First-principles data

According to r2SCAN, near-interface C_O after H addition in a stack of amorphous Al₂O₃ on (001)-oriented bixbyite In₂O₃ (6.2 Å deep in bixbyite-phase In₂O₃, relative to interface 1) (remark: one site in one model; one charge is only metastable; includes a wider rearrangement of the stack; the same calculation in HSE06 missed its lab check) has an ε(+3/+2) relative to the valence band maximum of bixbyite In₂O₃ of 1.86 eV and an ε(+3/-1) relative to the valence band maximum of bixbyite In₂O₃ of 1.68 eV.